DFT results

porous carbon-doped oxide (SiCOH) with a methyl-to-silicon ratio of 2:3 (Si27C18O45H54 supercell), one Ne atom by PBE0-D3(BJ) on r²SCAN+rVV10 geometries (remark: not checked against measurements; the glass is a bond-switching model) -> E(host + gas) − E(host) − E(free gas) at the most stable site (median of 5 cells) -0.07 eV
otherwise H-saturated Si(001)(2×1) containing rebonded SB steps, reaction CH3* + H* → CH4(g) (recombinative desorption) at two neighbouring rebonded atoms at a step's foot (Ge-CH3 and Ge-H), lateral cell area of 4.73 nm² by r²SCAN+rVV10 (remark: this method missed its lab check on barriers; a state with two lone dangling bonds may have a lower, spin-polarized form) -> Ea 2.47 eV, barrier for the back reaction of the adsorbed products 1.28 eV
non-crystalline In–Ga–Zn oxide with [In]:[Ga]:[Zn] = 5:1:6, In atom (neighbours O at 2.03, 2.13, 2.22 and 2.24 Å; H at 1.85 Å; nearest metal Ga at 2.85 Å; 1.85 Å from the defect) at an O vacancy holding one H (charge -1; as H on metal; the missing O was bonded to 1 In, 1 Ga and 2 Zn; nearest metals Zn at 2.0 Å, In at 2.1 Å, Zn at 2.3 Å, Ga at 2.4 Å and Zn at 2.9 Å) by HSE06 on r²SCAN geometries (remark: such values missed their lab check, which had only other elements; a learned potential made the glass; it may ionize in a larger cell; metals trap two of the electrons, and in HSE06 such forms are almost never as stable as charge +1) -> indium-115 quadrupolar coupling C_Q 130 MHz, quadrupole asymmetry parameter η 0.53
H2O adsorbed on low-cristobalite SiO2(101) with a surface Si–H density of 4.9 nm⁻², undissociated, 0.61 molecules/nm² by HSE06-D3//r²SCAN+rVV10 (remark: not checked against measurements) -> ΔE_ads (negative means binding) -0.23 eV
OH-terminated amorphous HfO2 (6.7 OH nm⁻²), reaction O-H* + Hf(OtBu)4 → O-Hf(OtBu)3* + tBuOH (Hf(OtBu)4 = tetrakis(tert-butoxo)hafnium) at a full inhibitor layer of trimethoxy(propyl)silane (bound by Si(nPr)(OMe)3 + H* → SiC5H13O2* + CH4O; 2.5 per nm²), less one molecule per cell,, 1.19 nm² slab cell, gas phase at 10 Pa by transition-state theory on ωB97M-V//r²SCAN+rVV10 (remark: not checked against measurements; one patch of a glass that a learned potential made; with estimated vibrations) -> lg(k_des/s⁻¹) for gaseous product desorption, T = 250 °C 12.3
third transition state of OH⁻ attack on the silicon nitride model cluster Si(NH2)3-NHSi(OH)3 in aqueous solution (Si–N cleavage pathway), 3 further explicit waters, etchant at 1 mol/L, associative path; at this point: 2 H transfers by B3LYP-D4/C-PCM -> Si-N bond distance (bond to the leaving group) 1.892 Å, imaginary frequency (absolute value) 979 cm⁻¹
OH-terminated amorphous Al2O3 (7.2 OH nm⁻²), reaction O-H* + Ru(tmm)(CO)3 → O-Ru(CO)3(tmm·H)* (Ru(tmm)(CO)3 = tricarbonyl(trimethylenemethane)ruthenium) at a full inhibitor layer of bis(dimethylamino)dimethylsilane (bound by SiMe2(NMe2)2 + H* → SiC4H12N* + C2H7N; 1.8 per nm²), 1.11 nm² slab cell, gas phase at 10 Pa by transition-state theory on rev-vdW-DF2//r²SCAN+rVV10 (remark: not checked against measurements; an unconfirmed saddle; one patch of a glass that a learned potential made; the slab has a lower form; with estimated vibrations) -> log10 of the rate constant from the adsorbed state in s⁻¹ at 250 °C -3.1
interstitial H in a stack of amorphous Al2O3 between Ru(0001) electrodes, 3.1 Å inside the electrode from interface 1, 10.5×10¹³ per cm² by HSE06 (remark: one site in one model; run without spin; not checked against measurements) -> defect formation energy at the electrode Fermi level, referenced to H2 molecules 0.20 eV
melt-quenched amorphous InGaZnO4 (quench rate 270 K/ps), Zn atom (neighbours O at 1.93, 1.93, 1.96 and 2.12 Å; nearest metal In at 2.86 Å), no defects, quench #6 by r2SCAN (remark: not checked against measurements; a learned potential made the glass) -> Zn 1s BE shift (initial state only) vs. mean Zn BE of the defect-free film -0.19 eV
4H-silicon carbide in P6_3mc, #186, Cr incorporated on the C sublattice (Cr_C), 4H, C k site, charge state +1, 3 unpaired electrons, off-site Cr (interstitial–vacancy-like), free-carrier scattering neglected, directionally averaged by r²SCAN + T-matrix and Boltzmann transport (remark: this method missed its lab check on dopants that give free carriers; the defect's scattering is probably a little low; leaves out scattering by the defect's spin or reorientation) -> defect concentration giving ΔκL/κL,0 = −10% at 300 K 2e+18 per cm³, defect concentration giving ΔκL/κL,0 = −50% at 300 K 3.7e+19 per cm³
CCHCHC(C)CHC(ads) → CCHCHCCHC(ads) + C(ads) on Ru(0001) by r²SCAN+rVV10//rev-vdW-DF2 (remark: the same calculation in rev-vdW-DF2 missed its lab check) -> forward activation barrier from the adsorbed reactant 1.05 eV
β-silicon nitride, C incorporated on the Si sublattice (C_Si), charge -3, spin 1/2, about C1 symmetry, nucleus: Si with 4 N at 1.73 to 1.77 Å, 3.03 Å from the atom with the most spin by HSE06 (remark: this charge is never the stable one; the isotropic part lacks core polarization) -> A_iso(²⁹Si) -18.3 MHz, silicon-29 dipolar hyperfine coupling constant (A∥ − A_iso)/2 -2.63 MHz